DFT results

[r2SCAN+rVV10] HgGa3 (Pm-3m): crystal density = 8.85 g/cm³, crystal binding energy relative to isolated atoms = 2.28 eV/atom, density of states at the Fermi level = 0.346 per eV per atom
[r²SCAN] rock-salt scandium monobismuthide: ρ_ph(300 K) along the best-conducting direction (r2SCAN) = 19.57 micro-ohm cm